Simulation summary

formula  symmetry  case  functional  remark  result
pristine TiN (100) facet  -  W atom (in C5O5W; bonded to 5 C, and to Ti of the surface) of the adsorbed product of the step W(CO)6 → W(CO)5* + CO*, coverage 0.86 per nm²  r²SCAN on r²SCAN+rVV10 geometries  the program warned about the relaxation's electronic state; the product may have lower forms  ground-state q_Bader(W) 1.38 e; QTAIM charge of W in the presence of the core hole, including the hole's charge 1.05 e; Bader electrons gained by the adsorbate upon core-hole creation (overestimates the charge transfer) 0.64
bare W(110)  -  surface W atom (bonded to 10 W, and to 3 C of the adsorbate; 0.1 Å above the adsorbate-free surface's top heavy atom) beside intact adsorbed benzaldehyde, coverage 0.88 per nm²  r²SCAN on r²SCAN+rVV10 geometries  -  ground-state q_Bader(W) 0.33 e; QTAIM charge of W in the presence of the core hole, including the hole's charge -0.27 e
MoP  No. 187  diffusion of interstitial W  DFT (r2SCAN)  -  Bader charge of W in the lowest-energy configuration 0.92 e; W magnetic moment in the lowest-energy configuration 0 Bohr magnetons; ΔV_rel (ground state) 25.5 Å^3; shortest W–P interatomic distance in the most stable configuration 2.42 Å; shortest W–Mo interatomic distance in the most stable configuration 2.87 Å
interstitial W in amorphous Zr2Al2O7  -  charge +1, mean over cells' lowest sites  DFT (r2SCAN)  a learned potential made the glass  QB(W) 1.48 e; total magnetic moment 1 Bohr magnetons
amorphous Al2O3 between W(110) electrodes  -  W atom (bonded to 9 W at 2.68 to 3.21 Å and 1 Al at 2.78 Å; in the electrode's outer plane) in a stack  DFT (r2SCAN)  one small model of the interface; the stack has a lower, rebuilt form  q_Bader(W) in the ground state -0.18 e
hydroxylated α-Al2O3(0001) (15.3 bridging OH/nm²)  -  W atom (in F4W; bonded to 4 F, and to 3 O of the surface) of the adsorbed product of the step O-H* + O-WF5* → (O)2WF4* + HF (earlier: WF6 binds at O-H and loses F as HF), coverage 0.73 per nm²  r²SCAN on r²SCAN+rVV10 geometries  the product may have lower forms; less sure, as electrons probably drifted into a level that the hole pulls down  QTAIM charge of W in the presence of the core hole, including the hole's charge 3.07 e; Bader electrons gained by the adsorbate upon core-hole creation (overestimates the charge transfer) 0.73
NbAl3  I4/mmm  W migration by the vacancy mechanism, starting from W on Al's site and a vacancy of Al, whose lowest pair has W moved to Nb's site  DFT (r2SCAN)  -  q_Bader(W) at the transition state -1.57 e; m_W at the TS 0 Bohr magnetons; defect relaxation volume in the saddle-point configuration 0.3 Å^3; nearest tungsten-aluminum distance at the transition state 2.72 Å; nearest tungsten-niobium distance at the transition state 2.75 Å